Within HISS, a Li interstitial (Li$_{\mathrm{i}}$) in alpha-quartz SiO$_2$ (spin magnetic moments of 1 and 0 μB in charge states 0 and -1, respectively) (remark: one charge is never the lowest (negative U); this method missed its lab check) is found to have a transition level above valence band (0/-1) of 6.92 eV and a transition level below conduction band (0/-1) of 2.05 eV.